DFT results

Compound; System; Theory; Result
Ca-doped monoclinic Hf0.5Zr0.5O2 (P21/c) with Ca on 6.25% of cation sites and charge-compensating vacancies on 3.12% of O sites; clamped to the polar phase's (001) plane at 0% biaxial strain, in its own lowest orientation, one quasi-random Hf15Zr15Ca2O62 cell; r2SCAN+rVV10; "Born effective charge Z* of Ca (average) 2.56 e; Born effective charge Z* of Hf (average) 5.12 e; Born effective charge Z* of Zr (average) 5.19 e; Born effective charge Z* of O (average) -2.58 e"
HfO2 (polar orthorhombic Pca2₁) doped with Ca on 3.12% of the cation sublattice and charge-balanced by vacancies on 1.56% of O sites; (001) film at -2% biaxial strain, one quasi-random Hf31CaO63 cell; r2SCAN+rVV10; "Born effective charge Z* of Ca (average) 2.57 e; Born effective charge Z* of Hf (average) 5.18 e; Born effective charge Z* of O (average) -2.59 e"